Simulation summary

Crystal  Symmetry  Case  Method  Remark  Formation energy [eV/atom]
Sr3Mg2Au3Sn  Amm2  -  hybrid DFT (HSE06)  doubtful: it includes the strain energy of another functional's geometry  -0.62
NbW2Rh3Al6  Cmmm  -  PET-OMat-S (machine-learned potential)  -  -0.51
CoPd4Al5  P4/mmm  -  DFT (r2SCAN)  -  -0.82
Sb2SnTe4Se  P1  -  MS-B86bl  doubtful: it includes the strain energy of another functional's geometry  -0.06
V2WSi3Ge3  C2  -  DFT (PBEsol)  -  -0.33
NbMn2S6  C2/m  2D form, 1 layer  r²SCAN+D3(BJ)  -  -0.91
Ta4CS5  C2/m  -  DFT (PBEsol)  -  -1.05
Pd2Ga2Al  P-3m1  -  optPBE-vdW  doubtful: it includes the strain energy of another functional's geometry  -0.56
MgZn5GeO8  Immm  -  MACE-MPA-0 (machine-learned potential)  -  -1.71
MgY2HfO6  P21/c  -  r²SCAN+D3(BJ)  -  -3.71
Pb4Si4Ge3C5  Imm2  -  WC  doubtful: it includes the strain energy of another functional's geometry  0.64
Hf3Nb2C3N2  I4/mmm  -  DFT (LDA)  doubtful: it includes the strain energy of another functional's geometry  -1.45
NbWTe4  Cm  2D form, 1 layer  PET-OMat-S (machine-learned potential)  doubtful: it includes the strain energy of another functional's geometry  -0.27
La4CuZn  P4/mmm  -  DFT (PBEsol)  -  -0.11
CoMnS3  P2_1/m  -  MACE-MPA-0 (machine-learned potential)  -  -0.49
W2Pt4Ni3  C2/m  -  DFT (r2SCAN)  -  -0.25